CuLu3O6 (No. 2) / MACE-MPA-0 (machine-learned potential) / arithmetic mean of the Voigt and Reuss shear moduli 65.57 GPa / Hill-averaged Young's modulus 172.5 GPa / VRH Poisson's ratio 0.315 / longitudinal wave velocity of the polycrystalline aggregate 5.140 km/s / transverse elastic wave velocity in the polycrystal 2.669 km/s / Debye temperature derived from elastic moduli 384.8 K
CuNCO (Cmcm) / HSE06+D3 / computed E_gap 3.20 eV
AgS3Ta (No. 63) / DFT-r2SCAN / computed E_gap 0.00 eV
GeMn2Se4 (No. 121) / DFT-PBEsol (remark: without LO-TO splitting) / highest phonon wavenumber at q = 0 (without LO–TO splitting) 255 cm-1
Cu3Ir (No. 139) / DFT-r2SCAN / lowest Γ-point phonon frequency excluding acoustic modes (imaginary reported as negative) 141.8 cm-1 / ab-plane electron-phonon resistivity at 300 K 16.78 μΩ·cm / 300 K lattice-scattering resistivity along c 32.06 μΩ·cm / λ 0.208 / average distance an electron travels between collisions at 300 K 8.049 nm
Li2CS3 (P21/m) / rVV10 / cell volume per atom 19.6 A^3/atom
Rb2PdAsP (P21/m), -2.4% biaxial strain in the (001) plane / PET-MAD-S 1.6 (machine-learned potential) / cell volume per atom 29.2 A^3/atom
Au3NiSr2Zn4 (No. 38) / AM05 / E_f -0.38 eV per atom